- AlIn<sub>2</sub>GaSe<sub>2</sub>S<sub>2</sub> in Cm: SCAN+rVV10 ΔH<sub>f</sub> -0.69 eV per atom